## Zr₂B₂C in #166
PBEsol results
smallest principal value of the phonon-limited resistivity tensor at 300 K: 6.68 μΩ-cm
electrical resistivity anisotropy ratio (max/min): 1.07
phonon-limited electrical resistivity at 77 K from the Ziman formula: 0.32 μΩ-cm
temperature coefficient of the phonon-limited resistivity at 300 K: 0.533 % per K
Drude transport lifetime τtr at T = 300 K: 44.2 fs
PBEsol plasma energy: 3.98 eV